Within PBEsol, TiCoPtAl (Pmmm, No. 47) (-1.6% (001) biaxial strain) is found to have an electronic density of states near the Fermi level (within about 0.2 eV) of 0.764 states/eV per atom, a mean Fermi speed of 3.140 10⁵ m/s, a spin polarization near EF of 21.72 % and a maximum site-projected spin moment of 0.814 μ_B.